| Formula | Space group | Case | Method | Remark | Result |
|---|---|---|---|---|---|
| trigonal tellurium | P3121, No. 152 | Cu_i defect, chemical potentials referenced to the elemental phases | HSE | an unsure finite-size correction; a lower state may be missing; not checked against measurements | energy of defect formation with the Fermi level at the gap centre 0.56 eV; defect charge state q (EF at midgap) 1 e; defect formation energy at the valence band maximum (q = +1) 0.20 eV |
| amorphous SiO2 with 4.1 OH per 100 Å² of surface | - | reaction [C2H3O2]* + Hf(OiPr)4 → OiPr* + [C2H3O2]Hf(OiPr)3 (Hf(OiPr)4 = tetraisopropoxohafnium) at a full inhibitor layer of acetic acid (bound by AcOH + OH* → C2H3O2* + H2O; 3.4 per nm²), less one molecule per cell,, slab cell with a surface area of 1.45 nm² | optB88-vdW//r2SCAN+rVV10 | not checked against measurements; one patch of a glass that a learned potential made; the slab has a lower form | reaction energy from the separated reactants to the adsorbed products -1.98 eV; energy of the separated products relative to the separated reactants -0.33 eV |
| zinc-blende Al0.67Sc0.33N co-doped with 8.33% Mg on the cation sublattice and 8.33% O on the anion sublattice | - | fully relaxed, single Al28Sc16Mg4N44O4 SQS | r2SCAN+rVV10 | not checked against measurements | a-axis lattice parameter 4.550 angstrom |
| two-atom system of uncharged Na and W in free space | - | lowest-energy electronic solution found, vs. two non-interacting atoms | scalar-relativistic LDA | not checked against measurements | interaction energy ΔE_int at 0.6 Å 639.7 eV; interaction energy ΔE_int at 0.7 Å 364.9 eV; interaction energy ΔE_int at 0.8 Å 221.1 eV |
| CH2NH2* → CH2NH* + H* step on the Si-terminated IrSi(011) slab (axes b < a < c) | - | - | harmonic transition-state theory on optB88-vdW//rev-vdW-DF2 | the same calculation in rev-vdW-DF2 missed its lab check on barriers | log10(kf/s⁻¹) at 200 °C 4.4; log10(kf/s⁻¹) at 300 °C 5.9; log10(kf/s⁻¹) at 400 °C 7.0; log10 of the reverse rate coefficient in s⁻¹ per surface site at 300 °C, for unit coverages of the reacting species 5.9 |
| I-adsorbed Al(111) (θ = 10.9 I/nm², initially adsorbate-free surface) | - | removal of one surface atom as AlI3(g), A = 0.83 nm² per surface cell | RPBE//r2SCAN+rVV10 | not checked against measurements; a rebuilt layer, which a real surface needn't reach; an upper bound | removal energy of the most easily removed site found, with surface species providing any ligands -1.60 eV |
| dissociative electron ionisation of an isolated CuS molecule into Cu⁺, neutral S and 2 outgoing electrons | - | - | CCSD(T)//ωB97X-D3(BJ) | not checked against measurements | minimum energy thermochemically required for the reaction at 0 K 10.62 eV |
| reaction CH3CH* + O* → CH3C* + OH* on the Ir(211) surface | - | - | RPBE//rev-vdW-DF2 | - | activation energy Ea (reference: reactants adsorbed separately) 2.11 eV |
| OH-terminated α-Al2O3(0001) with 15.3 bridging OH nm⁻² | - | band of the bend of OH bonded to two Al (the 3rd highest in wavenumber of 3 such; one mode per cell) at the reacting site after the step O-H* + Hf(OMe)4 → O-Hf(OMe)3* + MeOH, A_cell = 1.4 nm² | rev-vdW-DF2 | not checked against measurements; the product may have lower forms | per-cell infrared absorption intensity for light polarized normal to the surface 53 km/mol |
| rutile tin dioxide | - | Cd_Sn defect | r²SCAN | - | cadmium Bader net charge at a total defect charge of 0 1.55 e; cadmium Bader net charge at a total defect charge of -1 1.48 e; cadmium Bader net charge at a total defect charge of -2 1.38 e |
| gas-phase reaction Zn(acac)2 + H2O → Zn(OH)(acac) + Hacac | - | acac: acetylacetonato | PBE0-D3(BJ) | not checked against measurements | reaction enthalpy at 298 K 90.5 kJ/mol; reaction entropy change at 298 K, 1 bar 59 J/(mol K) |
| TaF5 adsorbed on bare Ge(100), with buckled dimers (p(2×2)) | - | coverage 0.78 per nm², intact | ωB97M-V//r2SCAN+rVV10 | the same calculation in r2SCAN+rVV10 missed its lab check; counts from the monomer, though the vapour can be largely dimers | binding energy to the surface (negative if bound) -1.27 eV |